Calculated properties

Within hybrid DFT (HSE06), Ba4Zn2PNAs2 (space group Pm) (remark: doubtful: it includes the strain energy of another functional's geometry) is found to have a mixing energy relative to Ba2ZnNAs and Ba2ZnPAs in the P21/m structure of 16.96 meV per atom.